Computed values

AlCo<sub>2</sub>Ir (No. 71) was studied in GGA-PBEsol, where its a equals 2.832 Å, its unit-cell parameter b equals 4.106 Å, its unit-cell parameter c equals 8.359 Å, its mass density equals 11.52 g cm⁻³, its average distance from each atom to its closest neighbor equals 2.473 Å and its minimum atomic pair distance r<sub>min</sub> equals 2.466 Å.
ordered Hf<sub>0.5</sub>Zr<sub>0.5</sub>N (No. 123) was studied in GGA-PBE, where its lowest zone-center optical phonon frequency (negative if imaginary) equals 171.7 cm-1.